Q: What does optB86b-vdW give for a slab model of the (110) surface of FeNi (around 9 Å thick, {100} surface in the parent cubic setting)?
A: The work function Φ is 4.8 eV.

Q: What does PBE+D3(BJ) give for a sheet of Hf2SSe2Te (space group Pm) (2 layers) (remark: doubtful)?
A: The work function Φ is 4.9 eV.

Q: What does DFT-PBE give for Ta substituting for Hf in a sheet of HfZrS4 (25% Ta)?
A: The work function Φ is 5.3 eV.

Task: estimate the DFT-PBEsol result for a (100)-oriented NbVSe₄ surface (space group Cmmm) (13.0 Å thick layer).
Answer: work function Φ 4.9 eV

Task: estimate the vdW-DF-cx result for a (110)-oriented Hf₅CN₄ surface (space group I4/m) (10.2 Å thick layer).
Answer: work function Φ 2.4 eV

Task: estimate the revPBE result for a (100)-oriented Cu₂NCl surface (space group C2) (7.1 Å thick layer).
Answer: work function Φ 5.3 eV

Q: What does DFT-PBEsol give for a (101̄0)-oriented Fe2P-type Pt₂Ge surface (5.9 Å thick layer)?
A: The work function Φ is 5.1 eV.

Q: What does DFT-PBE give for a (001)-oriented Te surface (space group Pm3̄m) (6.4 Å thick layer)?
A: The work function Φ is 4.6 eV.
In the lab, Te (P3121) shows a work function of 4.8 eV (approximate value).

Q: What does DFT-PBEsol give for a (110)-oriented Ni₃Co₂Fe₅ surface (space group P2/m) (6.4 Å thick layer)?
A: The work function Φ is 4.6 eV.

Q: What does PBE+D3(BJ) give for a freestanding sheet of CdI2-type PtSe₂ (5-layer slab)?
A: The work function Φ is 4.7 eV.

Q: What does DFT-PBEsol give for a (0001) film of Al3Ni2 (about 10 Å thick, with In for the outermost Al)?
A: The work function Φ is 4.0 eV.

Q: What does DFT-PBE give for a (010)-oriented PdPtSe₂S₂ surface (space group P2₁/c) (8.3 Å thick layer)?
A: The work function Φ is 5.2 eV.

Q: What does DFT-PBE give for a (110)-oriented Ru₂NbTi surface (space group P4/mmm) (8.7 Å thick layer)?
A: The work function Φ is 4.4 eV.

Q: What does PBE+D3(BJ) give for a (0001)-oriented Al₂Sn surface (space group P6₂22) (13.0 Å thick layer)?
A: The work function Φ is 4.0 eV.

Task: estimate the DFT-PBEsol result for a (112̄0)-oriented rhombohedral perovskite CuLaO₃ surface (11.0 Å thick layer) (remark: doubtful: the cells may differ in a second way, such as a distortion that only some of them made, so their differences needn't come from the stated change).
Answer: work function Φ 6.0 eV

Task: estimate the DFT-PBE result for a (010)-oriented VTi₂Zr₃C₆ surface (space group C2/m) (9.6 Å thick layer).
Answer: work function Φ 3.2 eV